Simulation summary

With r²SCAN, we obtain for Va(C)^0 (next to 3 Cr and 3 V) in Ti2V2CrC5 [R3m, No. 160] (40-atom supercell) (remark: doubtful: the cells may differ in a second way, such as a distortion that only some of them made, so their differences needn't come from the stated change) a density of states within about 0.4 eV of the Fermi level of 0.378 states/eV per atom, a spin polarisation near the Fermi level of 14.53 % and a net spin moment of the cell of 6.366 μB.
With r²SCAN, we obtain for the (10-10) face of SrMgAl4 [P6/mmm, No. 191] (d_slab = 4.0 Å) a work function of 4.42 eV.